First-principles data

Calculations on Cd4Zn2Se2Te3S (P1) with DFT-r2SCAN yield a min. optical phonon freq. at Γ (imag. as negative) of 35.59 1/cm.
With DFT-HSE06, we obtain for GaAlNSb (Pmc21) a min. optical phonon freq. at Γ (imag. as negative) of 55.19 1/cm.
With DFT-r2SCAN, we obtain for Mg2CdZnTe4 (Pmm2) (+3.38% shear strain between [010] and [100]) a min. optical phonon freq. at Γ (imag. as negative) of 36.74 1/cm, a direction-averaged optical dielectric constant of 6.180 and a directionally averaged long-wavelength refractive index of 2.486.
Calculations on Al3N2P (P3m1) (+3% shear strain between [0001] and [11-20]) with DFT-r2SCAN yield a min. optical phonon freq. at Γ (imag. as negative) of 70.93 1/cm.
Calculations on CoCuTi₂ (Imm2) (in the unit cell of CoCuAl₂) with DFT-HSE06 yield a min. optical phonon freq. at Γ (imag. as negative) of 168.0 1/cm.
Calculations on Cd2HgZnSe3S (Pmm2) with DFT-PBEsol yield a min. optical phonon freq. at Γ (imag. as negative) of 23.75 1/cm.
With DFT-PBEsol, we obtain for Li₄NI (R-3m) a min. optical phonon freq. at Γ (imag. as negative) of 107.7 1/cm, a direction-averaged optical dielectric constant of 5.050 and a directionally averaged long-wavelength refractive index of 2.247.
Calculations on GeSe₂ (P6₃mc) (under biaxial strain of -3% in the (0001) plane) with rVV10 yield a min. optical phonon freq. at Γ (imag. as negative) of 23.21 1/cm.
With DFT-PBEsol, we obtain for BaCu4As2 (Cmmm) (+2.4% biaxial strain in the (100) plane) a min. optical phonon freq. at Γ (imag. as negative) of 22.52 1/cm.
Calculations on InAl2GaBAs5 (Cm) (+2% biaxial strain in the (001) plane) with DFT-HSE06 yield a min. optical phonon freq. at Γ (imag. as negative) of 59.33 1/cm.
With DFT-PBEsol, we obtain for IrAg₇ (Fm-3m) a min. optical phonon freq. at Γ (imag. as negative) of 81.64 1/cm.
Calculations on Sc₂TeSe₃ (P1) (under biaxial strain of -3% in the (010) plane) with DFT-r2SCAN yield a min. optical phonon freq. at Γ (imag. as negative) of 52.22 1/cm.
Calculations on Mg₂SiTe₄ (I-42m) with PET-MAD-S 1.6 (machine-learned potential) yield a min. optical phonon freq. at Γ (imag. as negative) of 44.90 1/cm, a direction-averaged lattice contribution to the thermal conductivity at room temperature of 2.609 W m⁻¹ K⁻¹, a lattice thermal conductivity perpendicular to the c axis at room temperature of 2.300 W m⁻¹ K⁻¹, a κ_L along the c axis at room temperature of 3.227 W m⁻¹ K⁻¹ and an average lattice thermal conductivity of the isotopically pure crystal at room temperature of 2.660 W m⁻¹ K⁻¹.
Calculations on Tl₂CuSbS₄ (I-42m) with DFT-PBEsol yield a min. optical phonon freq. at Γ (imag. as negative) of 12.20 1/cm.
With DFT-r2SCAN, we obtain for Cs2ZnF5 (P4/mmm) (-2% biaxial strain in the (001) plane) a min. optical phonon freq. at Γ (imag. as negative) of 57.55 1/cm.
Calculations on TaNb₃As₂P₂ (Cm) (under biaxial strain of -2.4% in the (001) plane) with MACE-MPA-0 (machine-learned potential) yield a min. optical phonon freq. at Γ (imag. as negative) of 111.6 1/cm.